Calculated properties

According to DFT-r2SCAN, a neutral Pr vacancy in PrCu2Ge2 [I4/mmm] (25-atom cell, from the pure elements) (remark: doubtful: it includes the strain energy of another functional's geometry) has a formation energy E_f of 4.6 eV.
According to DFT-r2SCAN, neutral antisite In on the Ga sublattice (In_Ga) in In₂GaAsSb₂ [No. 115] (supercell size: 24 atoms, reference: pure elements) has a formation energy E_f of 0.0 eV.
According to DFT-HSE06, a neutral native Ca interstitial (Caᵢ) in Ca₂VMnO₇ [No. 8] (supercell size: 33 atoms, reference: pure elements) has a formation energy E_f of -4.5 eV.
According to MACE-MPA-0 (machine-learned potential), neutral antisite Si on the Bi sublattice (Si_Bi) in a sheet of SiBiTe₃ (supercell size: 30 atoms, reference: pure elements) has a formation energy E_f of 1.0 eV.
At the DFT-HSE06 level, a neutral Ga monovacancy (V_Ga) (site 3 of 4) in Ga₂Al₂N₃As [No. 1] (supercell size: 32 atoms, reference: pure elements) (remark: doubtful: it includes the strain energy of another functional's geometry) shows a formation energy E_f of 0.4 eV.
At the DFT-r2SCAN level, a neutral Zn vacancy in MoZn3 [Pm-3m] (32-atom cell, Zn-rich) (remark: doubtful) shows a formation energy E_f of 1.8 eV.
According to DFT-r2SCAN, a neutral native P interstitial (Pᵢ) in BPSe₄ [No. 82] (supercell size: 30 atoms, reference: pure elements) has a formation energy E_f of 2.0 eV.
At the DFT-PBEsol level, a neutral Zn vacancy (site 2 of 2) in TiRh4Zn2Ga [P4/mmm] (32-atom cell, from the pure elements) shows a formation energy E_f of 2.8 eV.
According to DFT-PBEsol, a neutral Te monovacancy (V_Te) (next to 2 Hg and 2 Zn) in ordered Mg₀.₄Hg₀.₂Zn₀.₄Te [No. 44] (supercell size: 30 atoms, reference: pure elements) has a formation energy E_f of 1.8 eV.
At the DFT-HSE06 level, a neutral Pd monovacancy (V_Pd) in PdCu₂Se₄ [No. 74] (supercell size: 28 atoms, reference: pure elements) (remark: doubtful: it includes the strain energy of another functional's geometry) shows a formation energy E_f of 1.5 eV.
According to DFT (LDA), a neutral O monovacancy (V_O) (next to 2 Cd and 4 Mg) in MgCdZnO₃ [No. 10] (supercell size: 24 atoms, reference: pure elements) (remark: doubtful: it includes the strain energy of another functional's geometry) has a formation energy E_f of 4.6 eV.
According to optB86b-vdW, a neutral Sn monovacancy (V_Sn) in Y₃RuAl₃Sn₂ [No. 157] (supercell size: 27 atoms, reference: pure elements) (remark: doubtful: it includes the strain energy of another functional's geometry) has a formation energy E_f of 2.6 eV.
At the DFT-PBEsol level, a neutral Y monovacancy (V_Y) (next to 3 Ga, 12 Rh and 1 Y) in Y₃Rh₈Ga [No. 8] (supercell size: 36 atoms, reference: pure elements) shows a formation energy E_f of 3.3 eV.
At the r2SCAN-L level, a neutral Ag vacancy in LaAgGa6 [P4/mmm] (32-atom cell, from the pure elements) (remark: doubtful: it includes the strain energy of another functional's geometry) shows a formation energy E_f of 0.1 eV.
According to DFT-PBEsol, a neutral As monovacancy (V_As) in zircon-type ScAsO₄ (supercell size: 36 atoms, reference: pure elements) has a formation energy E_f of 7.8 eV.
At the MS-B86bl level, a neutral H interstitial in ZrIn6 [Fm-3m] (28-atom cell, In-rich) (remark: doubtful: it includes the strain energy of another functional's geometry) shows a formation energy E_f of 0.8 eV.
At the r2SCAN+SOC level, a neutral La monovacancy (V_La) (14-fold site) in La₉In₃C₂ [No. 164] (supercell size: 28 atoms, reference: pure elements) shows a formation energy E_f of 2.1 eV.
According to DFT-r2SCAN, a neutral native Mg interstitial (Mgᵢ) in Mg₃Y₃Au₂Al [No. 189] (supercell size: 27 atoms, reference: pure elements) has a formation energy E_f of 2.3 eV.
According to DFT-HSE06, a neutral native Sb interstitial (Sbᵢ) in In₄Ga₃Sb₇ [No. 146] (supercell size: 28 atoms, reference: pure elements) (remark: doubtful: it includes the strain energy of another functional's geometry) has a formation energy E_f of 3.6 eV.
According to DFT-PBEsol, a neutral O interstitial in Ba2ScHfO6 [Fm-3m] (30-atom cell, from the pure elements) has a formation energy E_f of 0.7 eV.
At the DFT-HSE06 level, neutral antisite Pd on the Al sublattice (Pd_Al) in PdNi₃Ga₃Al [No. 146] (supercell size: 32 atoms, reference: pure elements) (remark: doubtful: it includes the strain energy of another functional's geometry) shows a formation energy E_f of 1.8 eV.
According to DFT-r2SCAN, neutral antisite Ta on the Ti sublattice (Ta_Ti) in Ta₂TiC₃ [No. 164] (supercell size: 48 atoms, reference: pure elements) has a formation energy E_f of 0.4 eV.
According to DFT (LDA), a neutral native P interstitial (Pᵢ) in Ca₂GeP₂ [No. 36] (supercell size: 30 atoms, reference: pure elements) (remark: doubtful: it includes the strain energy of another functional's geometry) has a formation energy E_f of 0.8 eV.
At the MACE-MPA-0 (machine-learned potential) level, a neutral Al monovacancy (V_Al) (site 2 of 3) in ordered CuGa₀.₅Al₁.₅ [No. 115] (supercell size: 48 atoms, reference: pure elements) shows a formation energy E_f of 1.7 eV.